Calculations on GaAlSTe2 (space group Cc) with PBEsol+D3 yield a computed electronic band gap of 1.54 eV. Calculations on YAg5As (space group P4/mmm) with MACE-MPA-0 (machine-learned potential) yield a stiffness matrix element C44 of 9.94 GPa, a ν_H of 0.423, a longitudinal acoustic velocity (polycrystalline average) of 3.097 km/s, a transverse acoustic velocity v_T in polycrystalline form of 1.134 km/s and a Debye temperature (elastic) of 139.2 K. Calculations on Mn2Ni3Cu (space group P4/mmm) with DFT (r2SCAN) yield a ΔE_f of -0.13 eV atom⁻¹. With DFT-PBEsol, we obtain for NaZr2N3 (space group P-3m1) a volume per atom of 12.7 A^3/atom. Calculations on Ge5Si (space group P3m1) with hybrid DFT (HSE06) yield a computed electronic band gap of 1.02 eV. With SevenNet-l3i5+D3(BJ) (machine-learned potential), we obtain for ordered Ba0.5Sr0.5ZrO3 (space group Imm2) a lowest Γ-point phonon frequency excluding acoustic modes (imaginary reported as negative) of -28.03 cm^-1. With BEEF-vdW, we obtain for VFe3O6 (space group R3) (remark: not the ground state) a ΔE_f of -1.54 eV atom⁻¹. Calculations on Ga2Al4P3As3 (space group P3m1) with HLE17 yield a reciprocal of the direction-averaged inverse hole effective mass of 0.362 m₀.